DFT results

At the r²SCAN level, Cs3AuSi4 in Pmmn shows a distance to the next valence band of 0.00 eV.